DFT results

triclinic CaGe2O5 by DFT-r2SCAN → lowest optical phonon at the zone centre (negative if imaginary) 103.2 cm⁻¹
BaSrCa2O8 [C2/m] by MS1 → formation energy -2.07 eV/atom
AlVO4 [F-43m], +1% biaxial strain in the (001) plane by CHGNet 0.3.0 (machine-learned potential) → lowest optical phonon at the zone centre (negative if imaginary) -96.29 cm⁻¹
coesite (SiO2) [#15], biaxially strained by +1.2% in the (100) plane by DFT-r2SCAN → lattice constant a 7.136 Å, lattice constant b 12.55 Å, lattice constant c 7.220 Å, density 2.850 g/cm³, mean distance to the nearest neighbour 1.615 Å, shortest distance from Si to its first shell of neighbours 1.609 Å [measured: SiO2 (coesite, C2/c): a = 7.143, c = 12.36 Å (296 K, monoclinic setting with gamma = 120 deg, X-ray diffraction, on the paper's own axes); unstrained SiO2 (α tridymite, C2/c): density 2270 kg/m³, or 2.27 g/cm³]
Pb5CdSe6 [C2/m] by DFT-PBEsol → volume 27.4 Å³/atom
orthorhombic HfNb2Mo3 [#65] by MACE-MPA-0 (machine-learned potential) → volume 17.5 Å³/atom
monoclinic NbCo [#10] by DFT (LDA) → density of states within about 0.2 eV of the Fermi level 1.182 states/eV per atom
monoclinic Hg2SiGeSe2 [#7] by DFT-r2SCAN (remark: doubtful: it relaxed to a cell whose proportions differ from the given one's by over 8%) → electron effective mass 0.28 m_e
monoclinic Ga2B2AsP3 [#6] by DFT (LDA) → volume 15.7 Å³/atom
orthorhombic BaCaCuAg [#38], lattice parameters set to BaCaAuAg values by r²SCAN+SOC → calculated band gap 0.00 eV
hexagonal Mg2CdBN3 [#194] by DFT-PBEsol → bulk modulus 104 GPa
trigonal Cd3Hg3Se5Te [#156], biaxially strained by -1.5% in the (10-10) plane by DFT-r2SCAN → energy relative to the unstrained cell 2.521 meV/atom, mean in-plane stress, positive in tension -0.928 GPa
monoclinic AgAuInAlS2Se2 [#5] by DFT-HSE06 → density 5.667 g/cm³, mean distance to the nearest neighbour 2.392 Å, lattice constant a 8.183 Å, lattice constant b 11.36 Å, lattice constant c 5.785 Å, β of the conventional cell 133.2 °
monoclinic V3GaO8 [#8] by DFT-r2SCAN → lowest optical phonon at the zone centre (negative if imaginary) -110.1 cm⁻¹
orthorhombic Y2Mn4Sn3Si [#38] by DFT-r2SCAN (remark: not the ground state; doubtful: the cells may be in different spin or electronic states, so their differences needn't come from the stated change) → highest zone-centre vibration of the computed cell 344.2 cm⁻¹
rhombohedral NaRhBr6 [#148] by DFT-HSE06 → density of states within about 0.2 eV of the Fermi level 0.683 states/eV per atom, elastic constant C11 24.12 GPa, elastic constant C12 12.17 GPa, elastic constant C13 10.93 GPa, elastic constant C33 46.11 GPa, elastic constant C44 -0.12 GPa